## Sc5Hf (Amm2)
r2SCAN meta-GGA results
saturation magnetisation μ_0M_s: 0.21 T
spin polarization of the density of states at the Fermi level: -16 %